Computed values

Calculations on Cl incorporated on the S sublattice in greenockite (CdS) (with the pure elements as reservoirs) with r2SCAN+rVV10 with HSE06 band edges (remark: not checked against measurements) yield a formation energy for EF in the middle of the band gap of -0.82 eV and a lowest-formation-energy charge state at midgap of 1 e.

Calculations on F incorporated on the Se sublattice in cristobalite-like GeSe2 [#122] (with the pure elements as reservoirs) with r2SCAN+rVV10 with HSE06 band edges + a polaron self-interaction correction (remark: not checked against measurements) yield a formation energy for EF in the middle of the band gap of -1.75 eV and a lowest-formation-energy charge state at midgap of 0.00 e.

With r2SCAN+rVV10 with HSE06 band edges, we obtain for Ir incorporated on the In sublattice in ZB InP (in the growth that favours it most, with chemical potentials relative to the elements of -1.09 eV for Ir and -0.02 eV for In) (remark: not checked against measurements) a formation energy for EF in the middle of the band gap of 3.08 eV.

With HSE06, we obtain for interstitial Co in AlSb [#216] (with the pure elements as reservoirs) (remark: a lower state may be missing; a hybrid suits this metal reservoir poorly; not checked against measurements) a formation energy for EF in the middle of the band gap of 0.95 eV, a lowest-formation-energy charge state at midgap of 1 e, a charge-state +1 formation energy (EF at the VB maximum) of 0.07 eV and a charge-state 0 formation energy (EF at the VB maximum) of 1.36 eV.

With r2SCAN+rVV10 with HSE06 band edges, we obtain for interstitial Ru in As2Se3 [#12] (with the pure elements as reservoirs) (remark: a lower state may be missing; not checked against measurements) a formation energy for EF in the middle of the band gap of 0.74 eV and a lowest-formation-energy charge state at midgap of 0.00 e.

With HSE06, we obtain for Br incorporated on the O sublattice in B1 MgO (with the pure elements as reservoirs) (remark: not checked against measurements) a formation energy for EF in the middle of the band gap of 6.83 eV, a lowest-formation-energy charge state at midgap of 1 e and a charge-state +1 formation energy (EF at the VB maximum) of 3.56 eV.

With HSE06, we obtain for Nb incorporated on the In sublattice in zinc-blende InAs (with the pure elements as reservoirs) (remark: a hybrid suits this metal reservoir poorly; not checked against measurements) a formation energy for EF in the middle of the band gap of 1.14 eV, a lowest-formation-energy charge state at midgap of 1 e, a charge-state +2 formation energy (EF at the VB maximum) of 0.90 eV, a charge-state +1 formation energy (EF at the VB maximum) of 0.93 eV and a charge-state 0 formation energy (EF at the VB maximum) of 1.28 eV.

With rev-vdW-DF2 with HSE06 band edges, we obtain for Y incorporated on the Ga sublattice in ZnInGaO4 [#160] (with the pure elements as reservoirs) (remark: not checked against measurements) a formation energy for EF in the middle of the band gap of -3.02 eV and a lowest-formation-energy charge state at midgap of 0.00 e.

Calculations on Ti incorporated on the C sublattice in 3C-SiC (with the pure elements as reservoirs) with rev-vdW-DF2 with HSE06 band edges (remark: not checked against measurements) yield a formation energy for EF in the middle of the band gap of 5.62 eV and a lowest-formation-energy charge state at midgap of 2 e.

Calculations on Sn incorporated on the Ge sublattice in α-quartz GeO2 [#152] (with the pure elements as reservoirs) with r2SCAN with HSE06 band edges (remark: not checked against measurements) yield a formation energy for EF in the middle of the band gap of 0.93 eV and a lowest-formation-energy charge state at midgap of 0.00 e.

With rev-vdW-DF2 with HSE06 band edges, we obtain for Cu on a lattice site in diamond cubic Si [#227] (with the pure elements as reservoirs) (remark: not checked against measurements) a formation energy for EF in the middle of the band gap of 2.13 eV and a lowest-formation-energy charge state at midgap of -1 e.

With rev-vdW-DF2 with HSE06 band edges, we obtain for Ge incorporated on the Sb sublattice in rhombohedral Sb2Te3 (with the pure elements as reservoirs) (remark: an unsure finite-size correction; not checked against measurements) a formation energy for EF in the middle of the band gap of -0.18 eV and a lowest-formation-energy charge state at midgap of -1 e.